First-principles data

When a zero-bias junction of FE Hf₀.₅Zr₀.₅O₂(001) (Pca2_1) with Nb-terminated NbN(111) on both sides (8 cation planes thick, ordered alloy, rock-salt NbN strained to fit the film, abrupt single-domain model, polarization counted from cubic fluorite, polarized from bottom to top, with one O moved from the film's outermost layer into the electrode at the top interface, one per 79 Å², neutral cell, planes counted from the interface that the polarization points away from) is calculated with r²SCAN+rVV10 (remark: not checked against measurements; an electrode reconstructed), the defect-induced band shift relative to the Fermi level in cation plane 1 is 0.03 eV, the defect-induced band shift relative to the Fermi level in cation plane 2 is 0.07 eV, the defect-induced band shift relative to the Fermi level in cation plane 3 is 0.11 eV, the defect-induced band shift relative to the Fermi level in cation plane 4 is 0.15 eV, the defect-induced band shift relative to the Fermi level in cation plane 5 is 0.20 eV and the defect-induced band shift relative to the Fermi level in cation plane 6 is 0.26 eV.